- gaseous InBr3(SMe2), name: tribromo(dimethyl sulfide)indium: G0W0@ωB97X-D3(BJ)//ωB97X-D3(BJ) (remark: not checked against measurements) BE of occupied level 2 (levels counted from the highest, degeneracies grouped) 10.3 eV, BE of occupied level 3 (levels counted from the highest, degeneracies grouped) 10.5 eV, BE of occupied level 4 (levels counted from the highest, degeneracies grouped) 11.3 eV, BE of occupied level 5 (levels counted from the highest, degeneracies grouped) 11.6 eV, BE of occupied level 6 (levels counted from the highest, degeneracies grouped) 12.9 eV, BE of occupied level 7 (levels counted from the highest, degeneracies grouped) 14.3 eV
- gaseous ZnEt(OSiH3), name: ethyl(siloxo)zinc: G0W0@ωB97X-D3(BJ)//ωB97X-D3(BJ) (remark: not checked against measurements) BE of occupied level 2 (levels counted from the highest, degeneracies grouped) 10.7 eV, BE of occupied level 3 (levels counted from the highest, degeneracies grouped) 11.0 eV, BE of occupied level 4 (levels counted from the highest, degeneracies grouped) 12.7 eV, BE of occupied level 5 (levels counted from the highest, degeneracies grouped) 12.9 eV, BE of occupied level 6 (levels counted from the highest, degeneracies grouped) 13.0 eV, BE of occupied level 7 (levels counted from the highest, degeneracies grouped) 13.2 eV